Simulation summary

| formula | space group | theory | result | measured |
|---|---|---|---|---|
| Fe3O2Br5 | Cmcm | r2SCAN+U+rVV10 | theoretical density 3.62 g/cm³ | - |
| TiTaB6 | Cm | DFT-r2SCAN | theoretical density 7.32 g/cm³; signed distance to the hull of all other phases (positive above) 101 meV per atom; atomization energy per atom 6.84 eV per atom; Fermi-level density of states 0.28 per eV per atom | - |
| α-quartz BeF2 | - | DFT-PBE | theoretical density 2.18 g/cm³; signed distance to the hull of all other phases (positive above) -1922 meV per atom; atomization energy per atom 5.27 eV per atom | BeF2 (amorphous): density 1.986 g/cm³ (298 K); BeF2 (phase not stated): cohesive energy 359.4 kcal/mol (experimental atomization energy per formula unit) |
| NbRuSb half-Heusler | - | optB86b-vdW | theoretical density 8.98 g/cm³; signed distance to the hull of all other phases (positive above) -129 meV per atom | - |
| Cs3NiO2(O2) | P-1 | r2SCAN+U | theoretical density 4.81 g/cm³; signed distance to the hull of all other phases (positive above) 34 meV per atom | - |
| MnIrSi | P-62m | DFT-r2SCAN | theoretical density 10.85 g/cm³; signed distance to the hull of all other phases (positive above) 28 meV per atom; atomization energy per atom 5.69 eV per atom; Fermi-level density of states 0.25 per eV per atom | - |
| CoIr2S4 | Fd-3m | DFT-r2SCAN | theoretical density 7.86 g/cm³; signed distance to the hull of all other phases (positive above) -10 meV per atom; atomization energy per atom 4.91 eV per atom | - |
| TlFeTe2 | C2/m | r2SCAN+rVV10 | theoretical density 6.97 g/cm³; signed distance to the hull of all other phases (positive above) 7 meV per atom; atomization energy per atom 3.26 eV per atom | - |
| Ba(BF4)2 | C2/m | DFT-PBE | theoretical density 3.48 g/cm³; signed distance to the hull of all other phases (positive above) -129 meV per atom; atomization energy per atom 5.39 eV per atom | - |
| Al2O3 | Pbcn | DFT-PBE | theoretical density 3.95 g/cm³; signed distance to the hull of all other phases (positive above) 93 meV per atom; atomization energy per atom 6.13 eV per atom | Al2O3 (phase not stated): cohesive energy 730 kcal/mol, or 6.33 eV per atom; Al2O3 (trigonal, R-3c): density 3.9 g/cm³ |
| SmSbO4 | P2/c | DFT-r2SCAN | theoretical density 7.11 g/cm³ | - |
| Mn4FeCo10Ge5 | I4/m | DFT-r2SCAN | theoretical density 8.87 g/cm³; signed distance to the hull of all other phases (positive above) -9 meV per atom; atomization energy per atom 4.48 eV per atom; Fermi-level density of states 0.25 per eV per atom | - |
| H5O2I | C2/m | optB86b-vdW | theoretical density 2.61 g/cm³ | - |
| La2Pt4Bi | P4/mmm | DFT-PBE | theoretical density 12.83 g/cm³; signed distance to the hull of all other phases (positive above) 77 meV per atom; atomization energy per atom 5.64 eV per atom; Fermi-level density of states 0.56 per eV per atom | - |
| Cs2PbCuCl6 | I4/mmm | r2SCAN+rVV10 | theoretical density 4.41 g/cm³; signed distance to the hull of all other phases (positive above) 13 meV per atom; atomization energy per atom 3.31 eV per atom | - |
| Ti2NiP2 | Pmc21 | DFT-PBEsol | theoretical density 5.24 g/cm³; Fermi-level density of states 0.57 per eV per atom | - |
| RbCd4S4Cl | P3m1 | DFT-r2SCAN | theoretical density 4.29 g/cm³; signed distance to the hull of all other phases (positive above) 54 meV per atom; atomization energy per atom 2.84 eV per atom | - |
| Cu4Co5O9 | Cm | r2SCAN+U | theoretical density 6.50 g/cm³; signed distance to the hull of all other phases (positive above) 72 meV per atom | - |
| AgZnF4 | P21/c | r2SCAN+rVV10 | theoretical density 5.45 g/cm³; signed distance to the hull of all other phases (positive above) 30 meV per atom; atomization energy per atom 3.35 eV per atom | - |
| TaBr4 | C2/m | r2SCAN+rVV10 | theoretical density 5.81 g/cm³; signed distance to the hull of all other phases (positive above) 3 meV per atom; atomization energy per atom 3.89 eV per atom | TaBr4 (phase not stated): density 5.77 g/cm³ |
| LiCo3CrS5 | R-3m | DFT-r2SCAN | theoretical density 3.84 g/cm³; signed distance to the hull of all other phases (positive above) 42 meV per atom; atomization energy per atom 4.18 eV per atom | - |
| Na6ZnSn2 | C2/m | DFT-r2SCAN | theoretical density 2.90 g/cm³; signed distance to the hull of all other phases (positive above) -8 meV per atom; atomization energy per atom 1.83 eV per atom | - |
| ThPt2 | Cmcm | DFT-r2SCAN | theoretical density 16.16 g/cm³; signed distance to the hull of all other phases (positive above) 195 meV per atom; atomization energy per atom 6.90 eV per atom; Fermi-level density of states 0.40 per eV per atom | - |
| ThIr2Al2 | P4/nmm | DFT-r2SCAN | theoretical density 12.06 g/cm³; signed distance to the hull of all other phases (positive above) 31 meV per atom; atomization energy per atom 6.47 eV per atom; Fermi-level density of states 0.76 per eV per atom | - |
| ScTaCo6B4 | P6/mmm | DFT-r2SCAN | theoretical density 8.76 g/cm³; atomization energy per atom 5.80 eV per atom; Fermi-level density of states 0.43 per eV per atom | - |
| ScPt2Al | Pnma | DFT-r2SCAN | theoretical density 11.43 g/cm³; signed distance to the hull of all other phases (positive above) 89 meV per atom; atomization energy per atom 5.92 eV per atom; Fermi-level density of states 0.46 per eV per atom | - |
| NiAs-type ScTe | P63/mmc | DFT-PBE | theoretical density 5.56 g/cm³; signed distance to the hull of all other phases (positive above) -96 meV per atom; atomization energy per atom 4.44 eV per atom; Fermi-level density of states 0.79 per eV per atom | density 5.65 g/cm³ (hexagonal, 298 K) |
| Lu2HfRe5Al | C2/c | DFT-r2SCAN | theoretical density 15.59 g/cm³; atomization energy per atom 6.66 eV per atom; Fermi-level density of states 0.55 per eV per atom | - |
| Mo2SF | P-6m2 | DFT-PBE | theoretical density 6.90 g/cm³; signed distance to the hull of all other phases (positive above) 467 meV per atom; atomization energy per atom 4.82 eV per atom; Fermi-level density of states 0.95 per eV per atom | - |
| perovskite RbMnF3 | Pm-3m | r2SCAN+rVV10 | theoretical density 4.39 g/cm³; signed distance to the hull of all other phases (positive above) -41 meV per atom; atomization energy per atom 4.43 eV per atom | density 4.32 g/cm³ (perovskite) |
| PtBe | Pnma | DFT-r2SCAN | theoretical density 14.12 g/cm³; signed distance to the hull of all other phases (positive above) 164 meV per atom; atomization energy per atom 5.34 eV per atom; Fermi-level density of states 0.26 per eV per atom | - |
| Cs2S | Fm-3m | DFT-PBE | theoretical density 3.56 g/cm³; signed distance to the hull of all other phases (positive above) -174 meV per atom; atomization energy per atom 2.52 eV per atom | Cs2S (Pnma): density 4.19 g/cm³ (direct density measurement), cohesive energy 191 kcal/mol, or 2.76 eV per atom (298 K) |